KHgSe [C2/m], (001) surface, 21.7 Å film by HSE06@PBE → computed band gap 1.34 eV
SrMn₂F₆(10-11) slab [P-31m, No. 162], d_slab = 7.0 Å by optB88-vdW (remark: doubtful: it includes the strain energy of another functional's geometry) → surface energy 0.66 J/m2
In₃B₂PAs₄(100) slab [Imm2, No. 44], d_slab = 5.7 Å by r2SCAN+SOC (remark: doubtful: it includes the strain energy of another functional's geometry) → surface energy 0.56 J/m2
Ca₂Pd₃(110) slab [Cmce, No. 64], d_slab = 9.4 Å by PET-OMat-S (machine-learned potential) → surface energy 0.97 J/m2
SrAuAs(11-20) slab [P6₃/mmc, No. 194], d_slab = 11.1 Å by HISS → ionization energy 4.00 eV
Sc₃Ru₂Co, slab model of the (110) surface, ~9 Å slab cut parallel to {110} of the cubic parent structure, with Rh occupying the outermost Co sites by r2SCAN meta-GGA → work function 4.09 eV
CaWO₄ [I4₁/a, No. 88], tin-on-calcium substitution (Sn_Ca), 1 of 8 replaced by HSE06 hybrid DFT → lattice constant a 5.285 Å, lattice constant c 11.47 Å, mean distance from the doped site to its 8 nearest neighbours 2.543 Å, change in volume per atom 1.402 %
Sr₃AsClBr₂ [P4/mmm, No. 123], iodine-on-bromine substitution (I_Br), 1 of 8 replaced by DFT-LDA (remark: doubtful: it includes the strain energy of another functional's geometry) → substitution energy 0.74 eV
SrTe₃(100) slab [P-42₁m, No. 113], d_slab = 3.9 Å by r2SCAN meta-GGA → ionization energy 4.60 eV
ScZr₃Cu₄(110) slab [P4/mmm, No. 123], d_slab = 4.5 Å by r2SCAN meta-GGA → surface energy 1.59 J/m2
Mn2CoSn [F-43m], (110) surface, 8.4 Å film by DFT (PBEsol) (remark: doubtful: the cells may be in different spin or electronic states, so their differences needn't come from the stated change) → surface energy 1.88 J/m2
Ge3PO4F3 [P1] by HISS → bulk modulus 10 GPa
Sr₃AuIn₃Ge₂ [P31m, No. 157], neutral vacant strontium site (Vac_Sr), 27-site supercell by DFT (PBEsol) → mean outward shift of the defect site's first shell of neighbours -0.058 Å, largest shift of a host atom 0.232 Å
L12 Au₃Cu, gallium-on-copper substitution (Ga_Cu), 1 of 8 replaced by SCAN+rVV10 → density of states within about 0.4 eV of the Fermi level 0.303 states/eV per atom
Nb₁₀Se₃O [Amm2, No. 38] by rVV10 → energy of formation -0.52 eV/atom
SrPd₂GaSi [P4/nmm, No. 129] by r2SCAN+rVV10+SOC → density of states within about 0.4 eV of the Fermi level 0.524 states/eV per atom
MoO₃ [Pnna, No. 52], neutral vacant oxygen site (Vac_O) (next to 1 Mo), 32-site supercell by DFT (PBEsol) → computed widest gap near the Fermi level 1.373 eV, computed gap between filled and empty levels 0.000 eV; vs observed: undoped MoO3 (Pnma): optical gap 3.05 eV (approximate)
TaW₅Mo₆ [Immm, No. 71] by EAM (force field) → lowest optical phonon at the zone centre (negative if imaginary) 113.0 cm⁻¹
In₄Bi₃SbS₈ [R-3m, No. 166] by DFT (PBEsol) → computed band gap 0.00 eV
SrAuCuGe₂ [I-4m2, No. 119] by DFT-LDA → density of states within about 0.2 eV of the Fermi level 0.317 states/eV per atom
LiRuO₃(11-20) slab [R-3c, No. 167], d_slab = 10.1 Å by r2SCAN meta-GGA → work function 5.74 eV
Ba3MgAg2 [P4/mmm], (110) surface, 5.7 Å film by DFT (PBEsol) → surface energy 0.40 J/m2
Sc2ZnO4 [Fd-3m] by r2SCAN meta-GGA → computed widest gap near the Fermi level 3.662 eV, computed gap between filled and empty levels 3.662 eV
Zr2TiSe6 [P-3m1], neutral H interstitial, 36-atom cell, from the pure elements by DFT-LDA (remark: doubtful: it includes the strain energy of another functional's geometry) → defect formation energy 1.86 eV